Computed values

* monoclinic Ag14As (C2/m, no. 12): r2SCAN net magnetic moment μ 0.0 μB per atom
* monoclinic K3Yb(OH)6 (C2/c, no. 15): HSE06 calculated smallest valence-to-conduction band separation at the same k-point 5.36 eV
* K2Sb4O11 (C2/m): r2SCAN net magnetic moment μ 0.0 μB per atom
* orthorhombic ScRh5Al7 (Imm2, no. 44), (101) face: PBEsol specific surface energy 1.7 J/m2
* triclinic Ge4Ir4O5 (P-1, no. 2), (001) face, slab: large: r2SCAN energy of adsorption of OH (r²SCAN meta-GGA) -0.70 eV
* tetragonal Sc4P3 (I4/mmm, no. 139), (100) face: r2SCAN specific surface energy 0.8 J/m2
* rhombohedral Mg3NiTi4O12 (R-3, no. 148): HSE06 calculated band gap E_g 4.6 eV
* LiCaAs (P-62m): r2SCAN+rVV10 shear modulus μ 41 GPa, Young's modulus 96 GPa
* Rb2CaMgH6 (P4/mmm): r2SCAN crystallographic density D_x 2.50 g/cm³, formation energy with respect to competing phases 28 meV atom⁻¹, cohesion energy 2.33 eV per atom
* Hf2Tl2N (P-3m1): r2SCAN+rVV10 formation energy per atom -0.7 eV per atom
* CoNi3 (P-3m1): r2SCAN maximum magnetic moment on an individual atom 2.00 μ_B, μ_0M_s 1.12 T, unsigned degree of spin polarisation at E_F 71 %, min(E_non-FM) − E_FM 34 meV per magnetic atom; vs experimental value: CoNi3 (Fm-3m): ordered moment 1.9 μB (for Co, neutron diffraction), saturation moment per atom 0.9 μB (extrapolated to 0 K and infinite field, magnetic induction)
* tetragonal Li2Zn5TiS8 (P-4, no. 81): r2SCAN shear modulus μ 24 GPa, Young's modulus 63 GPa